Calculated properties

Crystal & Space group & System & Functional & Remark & Result \\
\hline
layer of atomic O on the (0001) facet of Ru & - & 10.5 O atoms/nm² & rev-vdW-DF2 & this method missed its lab check on pure metals & reaction energy per O atom for H₂O(g) → O* + H₂(g), negative if exothermic -0.21 eV \\
clean α-Al₂O₃(0001) & - & surface Al atom (bonded to 3 O, and to Cl of the adsorbate; 0.4 Å above the adsorbate-free surface's top heavy atom; Al-O 1.69 to 1.84 Å, Al-adsorbate Cl 2.28 Å; one of 2 alike) beside the adsorbed product of the step SiCl3* → SiCl2* + Cl* (earlier: Si2Cl6 dissociates at its bond to SiCl3; SiCl3 = trichlorosilyl), coverage 0.73 per nm² & r²SCAN ΔSCF on r²SCAN+rVV10 geometries & its lab check passed, but had no case like this; its calibration, in a metal, may not carry over; the product may have lower forms & EB(Al 2p3/2) (adsorbate-free surface E_vac = 0, calibrated to one experimental line) 79.55 eV \\
wurtzite AlN & - & Re replacing Al, charge +2, spin 1, about C3v symmetry, nucleus: Al with 4 N at 1.86 to 1.95 Å, 3.19 Å from the atom with the most spin, mean of 6 alike & r²SCAN on HSE06 geometries & the isotropic part lacks core polarization & isotropic hyperfine parameter a for ²⁷Al 10.6 MHz; b(²⁷Al) = (A∥ − A_iso)/2 1.26 MHz \\
the reaction Hf(N(CH3)2)3(Cp)* → Hf(CH3NCH2)(N(CH3)2)2(Cp)* + H* on Hf/N-terminated HfN(100) & - & - & harmonic transition-state theory on rev-vdW-DF2 & this method missed its lab check on barriers & base-10 logarithm of the forward reaction rate constant in s⁻¹ at 200 °C 2.6; base-10 logarithm of the forward reaction rate constant in s⁻¹ at 300 °C 4.4; base-10 logarithm of the forward reaction rate constant in s⁻¹ at 400 °C 5.7; log10 of the site-normalized backward rate constant in s⁻¹ at unit coverages, 300 °C -5.6; log10 of the reactive sticking coefficient at 300 °C 0.0 \\
Ga_i near the a-HfO₂/a-InGaZn₄O₇ interface & - & 5.0 Å into the amorphous HfO2 from interface 1, bonded to 6 O at charge +3, Fermi level at the VBM of amorphous InGaZn4O7, against α-Ga & HISS & one site in one model; a hybrid's energy for a metal is a doubtful reference; not checked against measurements & formation energy of the defect with charge q = +3 -9.87 eV \\
monoclinic HfO2 & P21/c & F on O's site next to In on Hf's site, charge +1, spin 1/2, on the O site with 3 Hf at a mean 2.08 Å, about C1 symmetry, nucleus: Hf with 7 O at 2.04 to 2.20 Å, 2.14 Å from the atom with the most spin & DD-PBE0 on HSE06 geometries & the isotropic part lacks core polarization & isotropic hyperfine coupling constant of ¹⁷⁷Hf -18.2 MHz; ¹⁷⁷Hf dipolar HFC A_dip (A∥ = A_iso + 2A_dip) -0.72 MHz \\
OH-functionalized 4H-SiC(0001) with one group per top-layer Si atom & - & gain peak (mostly the O-H stretch of weakly hydrogen-bonded OH bonded to Hf and Si) in the infrared difference spectrum (after less before, reacting groups only, field normal to the surface, 20 cm-1 line width) of the step O-H* + HfCl4 → O-HfCl3* + HCl, 1.0 nm² cell & r²SCAN+rVV10 & an idealized termination; the product may have lower forms & harmonic wavenumber 3584 cm⁻¹ \\
InGaZnO4 & P2/m & Al on Ga's site next to a vacancy of Zn, with its cations ordered, net spin 1 μB at charge -1 and 0 μB at charge -2 & HISS & one charge is never the lowest (negative U); such values missed their lab check & Franck–Condon shift dFC in charge state -1, from the geometry of charge state -2 1.22 eV; Huang–Rhys factor S for relaxation in charge state -1 from the geometry of charge state -2 45; effective mode energy in charge state -1, one-dimensional -1/-2 configuration coordinate 23 meV; Franck–Condon shift dFC in charge state -2, from the geometry of charge state -1 1.61 eV; Huang–Rhys factor S for relaxation in charge state -2 from the geometry of charge state -1 46; effective mode energy in charge state -2, one-dimensional -1/-2 configuration coordinate 32 meV \\
tetragonal (P42/nmc) phase of Hf₀.₂₅Zr₀.₇₅O₂ doped with Al on 6.25% of cation sites, with 1.56% of the O sites vacant for charge compensation & - & stress-free, one quasi-random Zr23Hf7Al2O63 cell & HSE06 on r²SCAN+rVV10 geometries & not checked against measurements & energy of the highest filled state with respect to the polar Pca2_1 phase's, with the anions as the alignment reference -0.13 eV; conduction band edge relative to that of the polar Pca21 phase, with levels aligned at the anions 0.18 eV \\
AlCl* → Al* + Cl* step on Al/Rh-terminated RhAl(110) carrying a preadsorbed oxygen density of 8.9 per nm² & - & 1.01 nm² cell & r²SCAN+rVV10//rev-vdW-DF2 & this method puts whole depositions too far uphill; the surface itself rearranges; the layer rearranges into a higher form than its reference, and a lower one may exist; may include a further rebuilding of the surface & energy of reaction with all species adsorbed separately 0.37 eV \\
the reactant complex of the gas-phase ligand exchange MoCp(CO)2(NO) + Al(CH3)3 → Mo(CH3)(CO)2(NO) + Al(CH3)2Cp & - & singlet & ωB97X-D3(BJ) & - & entropy difference ΔS vs. free reactants (298 K, 1 bar) -180.3 J/(mol K); O–Al distance for the extra bond between the two reactants 2.08 Å; O-Al Mayer bond order (extra bond between the reactants) 0.36; Hirshfeld partial charge summed over the first reactant's atoms 0.28 e \\
gaseous Sc(NMe2)2(OH) & - & name: bis(dimethylamido)(hydroxo)scandium & B2GP-PLYP-D3(BJ)//ωB97X-D3(BJ) & not checked against measurements & vertical IE 7.73 eV; adiabatic ionization energy (AIE) 7.17 eV; adiabatic EA 0.20 eV; vertical detachment energy (VDE) of the anion 0.50 eV \\
previously adsorbate-free (101̄0) face of GaN loaded with 1.0 HBr per square nanometer & - & 0.99 nm² cell & r²SCAN+rVV10 & from a provisional projection & mean ICOHP for H-N pairs where the added H binds to 1 N -8.62 eV; mean hydrogen–nitrogen bond order (ICOBI) for added hydrogen bound to 1 N 0.86 \\
interstitial O near the SiO₂/Si₀.₇₅Ge₀.₂₅(001) interface, with Si₀.₇₅Ge₀.₂₅ strained to match Si & - & 7.0 Å into the Si0.75Ge0.25 from interface 2, bonded to 2 Si at charge 0 & hybrid DFT (HSE06) & one site in one model & total spin moment in charge state 0 0.00 Bohr magnetons; shortest interatomic distance from the O atom to a bonded neighbour, Si, charge state 0 1.616 Å; IAO charge of the O atom, charge state 0 -0.91 e \\
adatom-bearing Rh(111) & - & added Rh atom (originally bonded to 3 Rh) carrying 3 acac, 1.55 nm² cell & r²SCAN+rVV10 & a state may be metastable; crowded by its periodic images; its electronic state is in doubt; r2SCAN+rVV10's magnetism here may be an artefact & atomic charge of Rh from Bader analysis 0.92 e; sum of the Bader charges of the ligands -2.10 e; outward movement of the Rh atom 0.48 Å; smallest bond length linking the rhodium atom to the surface 2.57 Å; CN of Rh to the surface (remaining bonds, excluding ligands) 2 \\
amorphous SiO2 with 4.1 OH per nm² & - & reaction O-H* + O-Mn(EtCp)* → (O)2Mn* + EtCpH (later ligand exchange; following O-H* + Mn(EtCp)2 → O-Mn(EtCp)* + EtCpH; the grafted Mn is bonded to one O and one OH of the surface), 1.45 nm² cell & transition-state theory on rev-vdW-DF2//r²SCAN+rVV10 & r2SCAN+rVV10 missed its lab check on barriers; one patch of a glass that a learned potential made; the products lie above the transition state; the reference surface isn't in its lowest form & log10 of the rate coefficient in s⁻¹ for crossing the barrier from the path's starting point at 100 °C 9.4; log10 of the rate coefficient in s⁻¹ for crossing the barrier from the path's starting point at 200 °C 10.0; log10 of the rate coefficient in s⁻¹ for crossing the barrier from the path's starting point at 300 °C 10.4; log10 of the rate coefficient in s⁻¹ for crossing the barrier from the path's starting point at 400 °C 10.6 \\
NH₃* → NH₂* + H* on Mo(321) precovered with 9.0 CO/nm² & - & 1.11 nm² cell & rev-vdW-DF2 & the layer has a lower arrangement that the search missed; the search may have missed a lower arrangement of the layer & length of the breaking N-H bond in the transition state 1.43 Å; magnitude of the TS imaginary frequency with the slab atoms held fixed 1274 cm⁻¹; Bader charge on the adsorbate in the transition state (net) -0.14 e; ΔE_ZPE‡ for the forward reaction -0.16 eV \\
Mo3Si & Pm-3n & Ru migration by the vacancy mechanism, on Mo's site, paired with a vacancy of Mo & DFT (r2SCAN) & this method missed its lab check; an upper bound & extrinsic diffusion activation energy (fixed vacancy concentration) 2.60 eV \\
diamond-cubic Ge & - & P–vacancy pair (E center) (P_Ge–Va_Ge), at the measured lattice, charge 0, spin 1/2, about Cs symmetry, nucleus: Ge with 3 Ge at 2.46 to 2.48 Å, with the most spin & PBEsol on HSE06 geometries & probably depends on the cell's size; sensitive to the k-mesh & Voronoi atomic spin population ρ 0.205 electrons \\
the aqueous cleavage of the Ge-Ge bond of Ge(OH)3-GeH3 (a cluster model of germanium) by HF with H3O⁺ & - & 3 further explicit waters, etchant at 1 mol/L, its parts already together, associative path & ωB97M-V/SMD//B3LYP-D4 & this method missed its lab check; ωB97M-V's barriers for Ge and SiGe are far above those from measured etch rates & activation free energy at 25 °C (largest rise from the reactants or any earlier minimum) 175.8 kJ mol⁻¹; base-10 logarithm of the per-bond Eyring rate in s⁻¹ at 25 °C and a pre-associated etchant concentration of 1 mol L⁻¹ -18.0 \\
gaseous MoF4(NH2) & - & name: amidotetrafluoromolybdenum & G0W0@ωB97X-D3(BJ)//ωB97X-D3(BJ) & not checked against measurements & binding energy of occupied level 7 counted down from the HOMO, degenerate levels counted once 15.7 eV; binding energy of occupied level 8 counted down from the HOMO, degenerate levels counted once 16.2 eV; binding energy of occupied level 9 counted down from the HOMO, degenerate levels counted once 17.0 eV; binding energy of occupied level 10 counted down from the HOMO, degenerate levels counted once 17.7 eV; binding energy of occupied level 11 counted down from the HOMO, degenerate levels counted once 18.7 eV; binding energy of occupied level 12 counted down from the HOMO, degenerate levels counted once 28.0 eV \\
thermal ALD of NiSi on Ni/Si-terminated NiSi(010) (axes b < a < c) from Ni(EtCp)2, then Si2Cl6, then H2 & - & doses: 10 Pa for 2 s then 100 Pa for 10 s then 100 Pa for 10 s, with 5 s purges & a mean-field microkinetic model on r²SCAN+rVV10//rev-vdW-DF2 (worse than guessing on published processes) & this model missed its lab check; growth from the precursor alone may be false; the model has no sink for the precursor's carbon, so any that stays limits growth; no growth of NiSi, with solid SiC favoured; that may be false, as this functional puts deposition too far uphill & net areal density of Ni atoms added per cycle at 200 °C 0.00 atoms/nm²; net areal density of Si atoms added per cycle at 200 °C 0.00 atoms/nm²; net areal density of Ni atoms added per cycle at 300 °C 0.00 atoms/nm²; net areal density of Si atoms added per cycle at 300 °C 0.012 atoms/nm²; net areal density of Ni atoms added per cycle at 400 °C 0.00 atoms/nm²; net areal density of Si atoms added per cycle at 400 °C 0.033 atoms/nm² \\
amorphous gallium-zinc oxide (5:1 Ga:Zn) & - & O atom (bonded to 2 Ga and 1 Zn at 1.81 to 1.90 Å), defect-free, quenched sample 6 & LAK on r²SCAN geometries & such values missed their lab check; a learned potential made the glass & C_Q(¹⁷O) 5.55 MHz \\
rutile GeO₂ & P4₂/mnm & Al–Ga complex (Al_Ge–Ga_Ge), in its lowest form at each charge & DD-r²SCAN & the pair may not be bound; not checked against measurements & (-/2-) charge transition level above the VBM 1.53 eV; rate of change with pressure of ET − EV for the (-1/-2) level 3 meV/GPa; pressure coefficient of EC − ε(-1/-2) 49 meV/GPa \\